DFT results

At the r2SCAN+D3(BJ)-ATM level, Au4 Sb1 Sn3 in Pmm2 shows a volume of 22.0 Å³/atom. According to r²SCAN, the (101) surface of TaCo4Al5 in P4/mmm (5.6 Å film) has a density of states within about 0.2 eV of the Fermi level of 0.709 states/eV per atom. At the HSE06 level, a neutral vacancy on the Al sublattice (next to 10 Al and 2 Ni) in Al8 Ni1 in I4/mmm (27 atoms/cell) (remark: doubtful) shows a density of states within about 0.4 eV of the Fermi level of 0.387 states/eV per atom. According to r²SCAN, the (001) surface of BaPtGa in P213 (3.4 Å film) has a work function of 2.93 eV. According to SG4, a neutral vacancy on the Cu sublattice in Cu2 Mg1 Sr1 in P6₃/mmc (32 atoms/cell) has a density of states within about 0.4 eV of the Fermi level of 0.496 states/eV per atom. According to HSEsol, the Ca1 Sn1 Zn1(001) surface in Pnma (d_slab = 4.0 Å) has a computed band gap of 0.80 eV. According to rev-vdW-DF2, Ru incorporated on the Ti sublattice in cubic TiC (1/16 substitution) (remark: doubtful: it includes the strain energy of another functional's geometry) has a substitution energy of 3.39 eV. At the PET-OMAD-S (machine-learned potential) level, TaTe2 in R3m (remark: doubtful: it includes the strain energy of another functional's geometry) shows an energy of formation of -0.35 eV/atom. According to HSE12s, the (10-10) surface of Au2Ag7 in P-62m (6.9 Å film) (remark: doubtful) has a work function of 4.60 eV. According to TPSS, Al4 Ba1 O7 in P6₃/m (remark: doubtful: it includes the strain energy of another functional's geometry) has an energy of formation of -3.15 eV/atom. According to HSE06, the Ir1 Pd1 Rh1(101̄0) surface in P3̄m1 (d_slab = 7.0 Å) has a computed band gap of 0.00 eV. At the LDA level, Nb substituting for Ti (next to 10 Au) in Ti3Au5 in P4/mmm (16.7% Nb) shows a density of states within about 0.4 eV of the Fermi level of 0.950 states/eV per atom, a net spin moment of the cell of 0.001 μB and a largest spin moment on one atom of 0.000 μB. At the HSE06 level, the Cr2 O6 Y1(112̄0) surface in P3̄1m (d_slab = 9.8 Å) shows a largest spin moment on one atom of 1.802 μB. According to r²SCAN, a thin (100)-oriented layer of Ga1 In1 N3 Y1 (≈11-Å-thick layer with the outermost N substituted by As, indices in the ordered crystal's lattice basis) has a density of states within about 0.2 eV of the Fermi level of 0.074 states/eV per atom. At the SevenNet-0 (machine-learned potential) level, Sc6AsS5 in C2/m (remark: without LO-TO splitting) shows a top optical phonon of 283 cm-1. According to LDA, La4SbSe3 in I4/mmm has a density of states within about 0.4 eV of the Fermi level of 0.601 states/eV per atom.